Calculations on BaHfTe3 (Pnma) with r²SCAN+rVV10 yield a shear modulus μ of 26 GPa and a Young's modulus E of 65 GPa.

With DFT-r2SCAN, we obtain for orthorhombic Au3Cu3Nb2Se8 (P222) a bulk modulus B of 36 GPa.

Calculations on orthorhombic MgN14P8 (Cmcm) (temperature: 300) with DFT-r2SCAN yield a 4ph scattering rate Γ_4ph normalised by the total rate for heat-carrying modes at 300 K (BTE with r2SCAN force constants) of 8.8 % and a Λ50 at 300 K (phonon BTE, r2SCAN) of 31.0 nm.

Calculations on tetragonal GeSbSc (P4/nmm) with r²SCAN+rVV10 yield a mean atomic volume of 21.2 Å3/atom.

With DFT-HSE06, we obtain for Hg5CdS6 (C2) a theoretical band-gap energy of 2.52 eV.

Calculations on tetragonal Ba6O5 (P4/mmm) (spin-orbit: if heavy) with r²SCAN with the coupling to phonons yield an electronic heat capacity coefficient calculated with r2SCAN, after any correction for spin-orbit interaction of 11.40 mJ/(mol K²).

With DFT-HSE06, we obtain for rhombohedral Al2Ga3KP6Sn (R3m) a net magnetization of 0.00 Bohr magnetons per atom.

With DFT-r2SCAN, we obtain for hexagonal In4Mg7 (P-6m2) a crystallographic density Dx of 4.06 g/cm^3, an E_compound − E_competing phases of 11 meV atom⁻¹, an energy of cohesion of 2.08 eV/atom and a N(EF) of 0.26 per eV per atom.

Calculations on Cu4GeO4 (I41/a) (temperature: 300) with Boltzmann equation in PET-MAD, on a structure that the potential relaxed and DFT didn't yield an off-diagonal share of the lattice thermal conductivity at 300 K in an MLIP-based BTE calculation of 12.95 %, a four-phonon scattering fraction for heat-carrying phonons at 300 K (BTE, MLIP) of 19.1 %, a mean free path above which phonons carry half of the heat at 300 K (Boltzmann transport, machine-learned potential) of 12.9 nm, a κ_lat (a axis, 300 K, MLIP-BTE) of 3.47 W/m-K, a lattice contribution to the thermal conductivity along b at 300 K (Boltzmann transport, ML interatomic potential) of 3.47 W/m-K and a lattice thermal conductivity along the c axis at 300 K (BTE, MLIP) of 1.43 W/m-K.

Calculations on monoclinic CdTe8Tl4Zn5 (C2) (temperature: 300) with DFT-r2SCAN yield a r2SCAN BTE lattice thermal conductivity along c at 300 K of 0.49 W/m-K.

With DFT-r2SCAN, we obtain for cubic AsFeTa (F-43m) a crystallographic density Dx of 11.43 g/cm^3, an E_compound − E_competing phases of 53 meV atom⁻¹ and an energy of cohesion of 5.53 eV/atom.

Calculations on hexagonal MoTe4W (P-6m2) (carriers: holes) with HSE06 with spin-orbit coupling where it matters, averaged at 300 K, over all directions yield an average hole effective mass (HSE06) of 0.58 mₑ.

With DFT-r2SCAN, we obtain for MgCoB4 (P6/mmm) a maximum local magnetic moment of 1.16 Bohr magnetons, a saturation magnetic polarisation Js of 0.00 T, an unsigned degree of spin polarisation at EF of 0.00 % and an energy by which FM order is favored over the best competing order of -39 meV per magnetic atom.

With DFT-r2SCAN, we obtain for the (10-10) surface of Ac5Pb3Ge (P63/mcm) a surface energy of 0.73 J m-2.

Calculations on LaVO4 (P21/c) (temperature: 300) with Boltzmann equation in PET-MAD, on a structure that the potential relaxed and DFT didn't yield an off-diagonal share of the lattice thermal conductivity at 300 K in an MLIP-based BTE calculation of 21.73 %, a four-phonon scattering fraction for heat-carrying phonons at 300 K (BTE, MLIP) of 6.6 %, a mean free path above which phonons carry half of the heat at 300 K (Boltzmann transport, machine-learned potential) of 6.9 nm, a κ_lat (a axis, 300 K, MLIP-BTE) of 1.99 W/m-K, a lattice contribution to the thermal conductivity along b at 300 K (Boltzmann transport, ML interatomic potential) of 1.84 W/m-K and a lattice thermal conductivity along the c axis at 300 K (BTE, MLIP) of 2.24 W/m-K.

With DFT-PBEsol, we obtain for orthorhombic As2InK2Rb (Ibam) (temperature: 300) a κ_lat,c (300 K, BTE, PBEsol) of 0.53 W/m-K.